compound & space group & theory & B$_0$ [GPa] \\
\hline
cubic K$_4$PbGe$_3$ & P-43n, No. 218 & r2SCAN & 15 \\
rhombohedral Sb$_2$SeS$_2$ & R-3m, No. 166 & r2SCAN+rVV10 & 36 \\
triclinic Fe$_5$O$_6$ & P-1, No. 2 & r2SCAN+U & 135 \\
tetragonal Li$_3$Pd$_4$Be$_{16}$Al & I-42m, No. 121 & r2SCAN & 128 \\
tetragonal Tm$_3$As$_2$S$_3$ & I4/mmm, No. 139 & r2SCAN+rVV10 & 91 \\
MgSnO2F2 & Pmma & r2SCAN & 145 \\
tetragonal Al$_2$SnTe$_4$ & I4, No. 79 & r2SCAN & 20 \\
orthorhombic Lu$_3$PtAu$_2$Sn$_3$ & Imm2, No. 44 & PBEsol & 100 \\